Calculated properties

fergusonite calcium molybdenum oxide, germanium atom occupying a molybdenum lattice site, substitution level 1/4 by r2SCAN => substitutional energy 6.4 eV
tetragonal TiPdNi2Ge2 (P4mm) by PBEsol+DMFT => maximum long-time d-shell magnetic moment in the paramagnetic phase 0.292 μ_B, maximum equal-time d-shell moment 1.640 μ_B
tetragonal MnCo2Ga3 (P4/mmm), (110) surface plane, 7.8-Å-thick slab by HSE06 (remark: doubtful: it includes the strain energy of another functional's geometry) => surface energy γ 0.8 J/m^2
Co2AlSi, (110)-oriented film, thickness ≈ 8 Å, indices referred to the ordered cell by vdW-DF-C09 (remark: doubtful) => work function Φ 4.9 eV